Simulation summary

At the MACE-MPA-0+D3(BJ) (machine-learned potential) level, HfPtS4 in P2/m, no. 10 shows a volume of 19.9 Å³ per atom.